- SrFePO₄F₂ in P2₁/c: r²SCAN+U per-atom electron population of the occupied F(2p) states 5.7, occupied F 2p band center relative to the valence band maximum -3.75 eV
- In₄PdTi₅ in P4/mmm: DFT-r2SCAN ρ_calc 7.29 g/cm³
- MnCoN₂ in I4̄2d: DFT-r2SCAN magnetic moment per atom 0.0 Bohr magnetons per atom
- VMnRh4Ga2 in P4/mmm: DFT-r2SCAN unscreened Drude plasma energy 2.32 eV, minimum unscreened plasma energy over polarizations 2.17 eV, lowest plasmon frequency 14.80 eV, opaque-surface solar absorptance α_sol 46 %, visible light transmittance of a 10 nm film 19 %, bandwidth of hyperbolic dispersion 0.00 eV